Sc2InSe in P63/mmc, (11-20) surface, 9.1 Å film / HSE06 / electronic density of states near the Fermi level (within about 0.2 eV): 0.546 states/eV per atom
(10-10)-oriented Li2NbF6 surface in P-31m, no. 162, film thickness 8.6 Å / r²SCAN / electronic density of states near the Fermi level (within about 0.2 eV): 1.478 states/eV per atom
(010)-oriented NpPt surface in Cmcm, no. 63, film thickness 15.4 Å / r²SCAN (remark: doubtful: the cells may be in different spin or electronic states, so their differences needn't come from the stated change) / electronic density of states near the Fermi level (within about 0.2 eV): 1.258 states/eV per atom / spin polarization near EF: 55.98 % / largest on-site spin moment: 3.995 μB
PdNi2Al3 in P4/mmm, no. 123 / v2-sregTM / electronic density of states near the Fermi level (within about 0.2 eV): 0.396 states/eV per atom